Computed values

| crystal | functional | shortest interfacial C–Hf bond, adsorbate C to surface Hf [Å] | longest C-C bond length in the adsorbate [Å] |
|---|---|---|---|
| adsorbed CH2CHCHCH2 on Hf/N-terminated HfN(100) | rev-vdW-DF2 | 2.35 | 1.48 |